DFT results

We ran r²SCAN+rVV10 on an unsupported (010) nanosheet comprising 6 cationic layers of orthorhombic Pca21-ZrO2 (polar axis c, 2×1 cell, bare, doped with 2 N for O and 1 O vacancy per 54 Å² cell, dopants in the outermost cation layer) (remark: not checked against measurements) and found that its mean number of cations bound to N is 4, its mean bond length of N is 2.145 Å, its mean Bader charge of N is -1.66 e, its shortest distance from N to N is 2.72 Å, its shortest distance from N to O vacancy is 3.26 Å and its mean change in the bond vectors far from the dopants is 0.13 Å.